At the rVV10 level, NiPSe3 (C2/m) (+1.2% biaxial strain in the (001) plane) (remark: not the ground state; without LO-TO splitting) shows a highest zone-center phonon frequency of 434 cm⁻¹.
According to optB88-vdW, LiYRhSb (F-43m) has a volume of 18.6 Å³ per atom.
According to HSE, scheelite LuNbO4 (I41/a) (remark: doubtful: two programs disagree under PBEsol) has a formation energy of -3.31 eV per atom.
At the r2SCAN+D3(BJ) level, Bi4Sb2S3 (P-3m1, No. 164) shows a mean electron effective mass of 0.11 electron masses.
According to LDA, RuLa2Ba (R3m, No. 160) has a formation energy of -0.10 eV per atom.
At the GGA-PBEsol level, chalcopyrite InAuTe2 shows a lowest optical phonon at the zone centre (negative if imaginary) of 21.88 cm⁻¹.
According to GGA-PBEsol, Ga2AgKS4 (I-42m, No. 121) has an elastic constant C11 of 58.59 GPa, an elastic constant C12 of 50.26 GPa, an elastic constant C13 of 42.06 GPa, an elastic constant C33 of 94.90 GPa and an elastic constant C44 of -2.05 GPa.
According to HSE, Fe2La (Fd-3m, No. 227) has a net magnetic moment of 1.59 μB per atom.